First-principles data

Task: estimate the r²SCAN+rVV10 result for the Mössbauer signal from 119Sn nuclei in CsBiSnBr6 [P312, trigonal].
Answer: isomer shift (IS) at the Sn site relative to CaSnO3 or SnO2 4.28 mm/s, Sn quadrupole splitting 0.01 mm/s, V_zz at the Sn nucleus -0.111 ×10²¹ V/m² and Sn quadrupolar asymmetry parameter η_Q 0.00

Q: What does r²SCAN+rVV10 give for BaInP [P3m1]?
A: The effective mass of holes in the a–b plane is 0.71 m₀ and the hole effective mass along c is 0.15 m₀.

Q: What does r2SCAN meta-GGA give for Co2TaAl [P4/mmm, tetragonal]?
A: The bulk resistivity times mean free path along the axis where the product is largest is 20.6 ×10⁻¹⁶ Ω m² and the transport spin polarisation is 64 %.

Q: What does r²SCAN+U give for CuCoRhF6 [Pc, monoclinic]?
A: The net magnetization is 0.00 μ_B/atom.

Q: What does r2SCAN meta-GGA give for the Mössbauer signal from 119Sn nuclei in Y4SnCSb [Cmcm, orthorhombic]?
A: The isomer shift (IS) at the Sn site relative to CaSnO3 or SnO2 is 1.73 mm/s, the Sn quadrupole splitting is 0.56 mm/s, the V_zz at the Sn nucleus is -6.79 ×10²¹ V/m² and the Sn quadrupolar asymmetry parameter η_Q is 0.03.

Q: What does r2SCAN meta-GGA give for MoPd3Pt12 [P4/mmm, tetragonal]?
A: The net magnetization is 0.06 μ_B/atom.

Task: estimate the r²SCAN+rVV10 shifted to the HSE06 gap result for SrLaCuTe3 [Pnma, orthorhombic].
Answer: a-axis refractive index at 589 nm 3.32, refractive index n along [010] at λ = 589 nm 3.26 and refractive index for 589 nm light polarised parallel to the c-axis 3.27

Task: estimate the r2SCAN meta-GGA result for Na3DyTm2S6 [C2/m, monoclinic].
Answer: electron DOS effective mass 1.4 m₀, conduction band effective density of states N_c at 300 K 4.1e+19 cm⁻³, spacing of the two lowest CBs 0.51 eV, m_h* 0.94 m₀, m*_DOS,h 1.9 m₀ and valence band effective density of states N_v at 300 K 6.5e+19 cm⁻³

Q: What does r²SCAN+rVV10 give for C17H15NO5 [P-1]?
A: The average volume of carbon atoms by Bader partitioning is 9.0 Å3, the average volume of hydrogen atoms by Bader partitioning is 6.4 Å3, the average volume of oxygen atoms by Bader partitioning is 15.7 Å3 and the average volume of nitrogen atoms by Bader partitioning is 7.2 Å3.

Q: What does r2SCAN meta-GGA give for V6Ga2N [I4/mmm]?
A: The volume is 12.7 A^3/atom.

Task: estimate the r2SCAN meta-GGA result for Pd5Cu2Sn [I4/mmm, tetragonal].
Answer: average volume of palladium atoms by Bader partitioning 16.0 Å3, average volume of copper atoms by Bader partitioning 11.9 Å3 and average volume of tin atoms by Bader partitioning 14.8 Å3

Q: What does r2SCAN meta-GGA give for Y8AgGe5 [I-4, tetragonal]?
A: The number of electrons in occupied 4p states per Ge atom is 3.3 and the E_F-referenced center of mass of the occupied Ge 4p partial DOS is -1.98 eV.

Task: estimate the r²SCAN+rVV10 result for EuIn2As2 [P6_3/mmc, hexagonal].
Answer: reflectivity for light of wavelength 450 nm 44 %, reflectivity for light of wavelength 550 nm 38 %, reflectivity for light of wavelength 633 nm 34 % and reflectivity for light of wavelength 650 nm 34 %

Task: estimate the r2SCAN meta-GGA result for SrCu3Se3 [R-3, rhombohedral].
Answer: spectral width of the indefinite-permittivity range 0.34 eV and mean imaginary part of the interband dielectric function from 800 to 2500 nm 5.9

Task: estimate the r²SCAN+rVV10 result for Y6AgSe4 [Cmcm].
Answer: ħω_p 2.44 eV, root mean square (RMS) electron velocity on the Fermi surface 3.24 ×10⁵ m/s, ρλ 28.8 ×10⁻¹⁶ Ω m², minimum plasma energy ħω_p 2.03 eV, Drude plasma energy (maximum over directions) 2.87 eV and ρλ along the most favorable axis 21.7 ×10⁻¹⁶ Ω m²

Task: estimate the r2SCAN meta-GGA result for La2Rh5Ga2Sn [P4/mbm].
Answer: wavelength at the reflectance minimum 460 nm and reflectivity at the dip 42 %